Calculated properties

V5Sn in #65 was studied in PET-MAD-S 1.6 (machine-learned potential), where its Hill-averaged shear modulus G_H equals 66.20 GPa, its Young's modulus (Voigt–Reuss–Hill average) equals 176.0 GPa, its VRH Poisson's ratio equals 0.330, its polycrystalline P-wave velocity equals 6.048 km/s, its transverse sound velocity v_t of the polycrystalline aggregate equals 3.050 km/s and its θ_D^el equals 417.3 K.
LaAsP in #14 was studied in DFT (PBEsol), where its Hill-averaged shear modulus G_H equals 41.84 GPa, its Young's modulus (Voigt–Reuss–Hill average) equals 104.5 GPa and its VRH Poisson's ratio equals 0.249.
Within PET-OMat-S (machine-learned potential), Hf4IrAs in #124 is found to have a Hill-averaged shear modulus G_H of 57.23 GPa, a Young's modulus (Voigt–Reuss–Hill average) of 150.0 GPa, a C11 of 200.9 GPa, a C12 of 104.9 GPa, a C13 of 86.51 GPa and a C33 of 232.8 GPa.
Ag2SnSe3 in #36 was studied in PET-OMat-S (machine-learned potential), where its Hill-averaged shear modulus G_H equals 12.38 GPa, its Young's modulus (Voigt–Reuss–Hill average) equals 33.83 GPa, its VRH Poisson's ratio equals 0.366, its polycrystalline P-wave velocity equals 3.266 km/s, its transverse sound velocity v_t of the polycrystalline aggregate equals 1.500 km/s and its θ_D^el equals 164.3 K.
Ag2In4AsPTe4 in C222 was studied in r2SCAN meta-GGA, where its Hill-averaged shear modulus G_H equals 17.72 GPa, its Young's modulus (Voigt–Reuss–Hill average) equals 47.31 GPa, its mixing energy relative to AgIn2AsTe2 and AgIn2PTe2 in the I-4m2 structure equals -0.045 meV atom⁻¹, its VRH Poisson's ratio equals 0.335, its polycrystalline P-wave velocity equals 3.551 km/s and its transverse sound velocity v_t of the polycrystalline aggregate equals 1.769 km/s.
pyrite-type CdO2 was studied in WC, where its Hill-averaged shear modulus G_H equals 37.10 GPa, its Young's modulus (Voigt–Reuss–Hill average) equals 101.4 GPa, its C11 equals 187.9 GPa, its C12 equals 95.20 GPa, its C44 equals 31.95 GPa and its VRH Poisson's ratio equals 0.366.
Within HSE06 hybrid DFT, Cs2CdNiF6 in #225 (remark: not the ground state) is found to have a Hill-averaged shear modulus G_H of 32.50 GPa, a Young's modulus (Voigt–Reuss–Hill average) of 83.89 GPa, a C11 of 109.1 GPa, a C12 of 45.51 GPa, a C44 of 32.97 GPa and a largest single-site spin moment (m_max) of 1.813 μB.
InAlBi2 in #122 was studied in DFT (PBEsol), where its Hill-averaged shear modulus G_H equals 18.06 GPa, its Young's modulus (Voigt–Reuss–Hill average) equals 46.97 GPa, its C11 equals 55.44 GPa, its C12 equals 30.94 GPa, its C13 equals 31.26 GPa and its C33 equals 55.54 GPa.
Within PET-OMAD-S (machine-learned potential), RhPtCu2 in #160 is found to have a Hill-averaged shear modulus G_H of 83.25 GPa, a Young's modulus (Voigt–Reuss–Hill average) of 220.5 GPa, a C11 of 364.3 GPa, a C12 of 154.7 GPa, a C13 of 128.9 GPa and a C33 of 332.8 GPa.
Within PET-OMat-S (machine-learned potential), WCoGe2Si2 in #123 is found to have a Hill-averaged shear modulus G_H of 72.02 GPa, a Young's modulus (Voigt–Reuss–Hill average) of 188.2 GPa, a C11 of 242.7 GPa, a C12 of 131.0 GPa, a C13 of 105.9 GPa and a C33 of 288.0 GPa.
GaB3N3P in P3m1 was studied in PET-OMAD-S (machine-learned potential), where its Hill-averaged shear modulus G_H equals 148.1 GPa, its Young's modulus (Voigt–Reuss–Hill average) equals 366.3 GPa, its C11 equals 384.8 GPa, its C12 equals 138.1 GPa, its C13 equals 112.7 GPa and its C33 equals 631.9 GPa.
Within PET-OMat-S (machine-learned potential), Y6SiTe3S2 in #12 is found to have a Hill-averaged shear modulus G_H of 36.78 GPa, a Young's modulus (Voigt–Reuss–Hill average) of 93.29 GPa, a VRH Poisson's ratio of 0.268, a polycrystalline P-wave velocity of 4.637 km/s, a transverse sound velocity v_t of the polycrystalline aggregate of 2.610 km/s and a θ_D^el of 292.4 K.